[r2SCAN] tetragonal LaRuSi₃ (I4mm) (remark: the crystal is unstable): reaction energy for releasing solid La = 1.79 eV per La atom
[r2SCAN] monoclinic La₃RuSi₃ (C2/m) (remark: the crystal is unstable): reaction energy for releasing solid La = -0.14 eV per La atom